| formula | space group | system | theory | static dielectric constant |
|---|---|---|---|---|
| FrTl2NbS4 | I-42m | -1.6% uniaxial strain along [110] | PBEsol | 15 |